Simulation summary

With PBEsol on HSE06 geometries, we obtain for Ag on Ge's site in diamond-cubic Ge (Fd-3m) (at the measured lattice, charge -2, spin 1/2, about Cs symmetry, nucleus: Ge with 4 Ge at 2.45 to 2.46 Å, 4.01 Å from the atom with the most spin, mean of 2 alike) (remark: probably depends on the cell's size; sensitive to the k-mesh; the isotropic part lacks core polarization) an isotropic hyperfine coupling A_iso of the ⁷³Ge nucleus of -8.89 MHz and a uniaxial part (A∥ − A_iso)/2 of the Ge-73 hyperfine tensor of -1.75 MHz.

Calculations on the (N_O–N_O) defect complex in tetragonal GeO₂ (charge -1, spin 1/2, about C1 symmetry, nucleus: Ge with 2 N at 1.83 to 1.91 Å and 4 O at 1.89 to 2.00 Å, 1.91 Å from the atom with the most spin) with PBEsol on HSE06 geometries (remark: the isotropic part lacks core polarization) yield an isotropic hyperfine coupling A_iso of the ⁷³Ge nucleus of 16.2 MHz and a uniaxial part (A∥ − A_iso)/2 of the Ge-73 hyperfine tensor of 0.36 MHz.

Calculations on the point defect Ag_Si in zinc-blende Si₀.₅Ge₀.₅ (an ordered alloy, charge 0, spin 1/2, about Cs symmetry, nucleus: Ge with 3 Si at 2.38 to 2.40 Å and 1 Ag at 2.54 Å, with the most spin, mean of 2 alike) with r²SCAN on HSE06 geometries (remark: not the lowest state that a search found; not HSE06's ground state; may be spin-contaminated; sensitive to the k-mesh; rough, as it's sensitive to the k-mesh; the isotropic part lacks core polarization) yield an isotropic hyperfine coupling A_iso of the ⁷³Ge nucleus of -39.0 MHz and a uniaxial part (A∥ − A_iso)/2 of the Ge-73 hyperfine tensor of -12.4 MHz.